Simulation summary

Within r2SCAN+rVV10//rev-vdW-DF2, the CH₃CCH + O → CH₂CCH + OH reaction with all species adsorbed on Ir(100) (remark: the same calculation in rev-vdW-DF2 missed its lab check) is found to have an activation barrier with respect to the separately adsorbed reactants of 1.14 eV.
Within optB88-vdW//rev-vdW-DF2, the reaction Rh(MeCp)(chd)* + O* → Rh(chd)* + cyclo[C(CH3)(O)CHCHCHCH]* on Rh(111) precovered with 7.6 O per nm² (1.57 nm² cell, chd: 1,3-cyclohexadiene) (remark: the same calculation in rev-vdW-DF2 missed its lab check on clean surfaces' barriers; includes a transfer of charge that depends on the cell, and is probably overstated; the layer has a lower arrangement that the search missed; the barrier may be too high, as the path starts above the reactants' lowest state; the layer rearranges into a higher form than its reference, and a lower one may exist; the search may have missed a lower arrangement of the layer; the path may rise further; only an estimate, as no saddle converged) is found to have an activation barrier with respect to the separately adsorbed reactants of 1.98 eV.
Within rev-vdW-DF2, the reaction Ru(EtCp)(dmpd)* + O* → Ru(CH3C(CH2)CHC(CH2)CH2)(EtCp)* + OH* on Ru(10-15) (dmpd: 2,4-dimethylpentadienyl) (remark: this method missed its lab check; the barrier may be far too high, as the path may not begin at the reactant's lowest pose) is found to have an activation barrier with respect to the separately adsorbed reactants of 1.71 eV.
Within r2SCAN+rVV10//rev-vdW-DF2, the reaction MoCl5* + B* → MoCl4* + BCl* on Mo(321) precovered with 16.2 B per nm² (1.11 nm² cell) (remark: the same calculation in rev-vdW-DF2 missed its lab check on clean surfaces' barriers; it may split as it lands; the search may have missed a lower arrangement of the layer) is found to have an activation barrier with respect to the separately adsorbed reactants of 0.70 eV.